Simulation summary

BaSn2Te3 (space group Pmc21), (110) surface, 12.3 Å film / DFT (r2SCAN) / calculated electronic band gap: 0.8 eV
Zn6S5Te (space group C2), (100) surface, 11.6 Å film / hybrid DFT (HSE06) / calculated electronic band gap: 2.9 eV
Y3TaO7 (space group C2221) / OFR2 / calculated electronic band gap: 3.6 eV
Ba2CuNi3P8 (space group No. 115) / PBEsol+DMFT / calculated electronic band gap: 0.0 eV
InGaNAs (space group Cm), (010) surface, 5.5 Å film / hybrid DFT (HSE06) / calculated electronic band gap: 1.0 eV
Rb3K3Cd6As5P (space group No. 157) / hybrid DFT (HSE06) / calculated electronic band gap: 0.5 eV
MgYAuAg (space group No. 216) / hybrid DFT (HSE06) / calculated electronic band gap: 0.0 eV
Mn7CrCo (space group No. 42) / hybrid DFT (HSE06) / calculated electronic band gap: 0.0 eV
MoIrAl (space group Imma), (001) surface, 11.2 Å film / DFT (PBEsol) / calculated electronic band gap: 0.0 eV
BiSb3S2Se4 (space group No. 6) / HISS / calculated electronic band gap: 0.8 eV
Sc5ZrIn4 (space group P4/mmm) / DFT (PBEsol) / calculated electronic band gap: 0.0 eV
Ag2Cr2SiS6(010) surface (space group No. 12), 5.1 Å film / HSE12 (remark: not the ground state) / calculated electronic band gap: 0.8 eV
La2Pd6Al, (10-10) film, about 10 Å thick (on the ordered crystal's own axes), with Lu for the outermost La / DFT (r2SCAN) / calculated electronic band gap: 0.0 eV
TiSi(100) surface (space group No. 65), 16.2 Å film / hybrid DFT (HSE06) / calculated electronic band gap: 0.0 eV; vs expt.: bulk TiSi (Pnma): band gap = 0 eV (metallic, no gap)
Mg2Zn4GeO8 (space group I4/mmm) / hybrid DFT (HSE06) / calculated electronic band gap: 3.5 eV
ordered Ga0.4Al0.1In0.5P0.4Sb0.6 (space group No. 8) / evGW0@r2SCAN / calculated electronic band gap: 0.8 eV
Ca2B2SiO7 (space group No. 113) / hybrid DFT (HSE06) / calculated electronic band gap: 7.7 eV
CaP3(100) surface (space group No. 12), 7.9 Å film / hybrid DFT (HSE06) / calculated electronic band gap: 0.4 eV
Al5NP3As (space group No. 44) / HSE12s / calculated electronic band gap: 1.9 eV
CaPtAl (space group No. 129) / hybrid DFT (HSE06) / calculated electronic band gap: 0.0 eV
In2GaAsSb2 (space group No. 119) / hybrid DFT (HSE06) / calculated electronic band gap: 0.2 eV
ScPt2In (space group P4/mmm), (110) surface, 7.3 Å film / hybrid DFT (HSE06) / calculated electronic band gap: 0.0 eV
MgCu5 (space group C2/m) / hybrid DFT (HSE06) / calculated electronic band gap: 0.0 eV
Ti2Al3, slab cut parallel to the (100) plane, about 8 Å thick ({110} on the underlying cubic axes) / HISS / calculated electronic band gap: 0.0 eV
Cs3H2F (space group I4/mmm), (110) surface, 9.2 Å film / hybrid DFT (HSE06) / calculated electronic band gap: 3.1 eV
ZrCu3(0001) surface (space group No. 194), 4.2 Å film / hybrid DFT (HSE06) / calculated electronic band gap: 0.0 eV
ZrAg2In(110) surface (space group No. 225), 7.1 Å film / hybrid DFT (HSE06) / calculated electronic band gap: 0.0 eV
Rh8Al (space group No. 139) / hybrid DFT (HSE06) / calculated electronic band gap: 0.0 eV
Ta4C2SbAs (space group P-6m2) / r2SCAN+SOC / calculated electronic band gap: 0.0 eV
Ti6RuFe, slab cut parallel to the (100) plane, about 11 Å thick ({110} on the underlying tetragonal axes), with Ni for the outermost Fe / HISS / calculated electronic band gap: 0.0 eV
ordered PbS0.2Se0.4Te0.4 (space group No. 12) / revTPSS / calculated electronic band gap: 0.5 eV
Ca3SnSe4, slab cut parallel to the (110) plane, about 12 Å thick ({100} on the underlying cubic axes) / DFT (PBEsol) / calculated electronic band gap: 1.3 eV